- GaN(0001)-(2×2) with N_ad atoms on an otherwise H-covered surface, reaction CH3* + H* → CH4(g) (recombinative desorption) at an adatom and the nearest rest atom (N-CH3 and Ga-H), in-plane supercell area 1.05 nm²: r2SCAN+rVV10 (remark: this method missed its lab check on barriers; a spin crossing wasn't calculated; its electronic state is in doubt) ΔE‡ 3.77 eV, Ea,rev (from adsorbed products) 2.20 eV
- (2×1) Ge(100) with one hydrogen atom chemisorbed on each atom of the surface dimers, etch step (*Ge)2GeF2 + HF(g) → (*Ge)GeF3 + *GeH (HF breaking the Ge-Ge back bond; once the site has reacted with 1 HF), A_cell = 1.28 nm²: RPBE//r2SCAN+rVV10 (remark: r2SCAN+rVV10 missed its lab check on barriers) forward barrier from the adsorbed state 1.82 eV, ΔE‡ measured from the separated reactants 1.68 eV, reverse activation barrier 1.39 eV